NaAg3Th2O6 in C2/m, monoclinic, neutral oxygen vacancy (V(O)) by r2SCAN -> change of the net moment by a vacancy 0.00 μB
Zr4NbN5 in I4/mmm, tetragonal, neutral nitrogen vacancy (V(N)) by r2SCAN -> change of the net moment by a vacancy 0.00 μB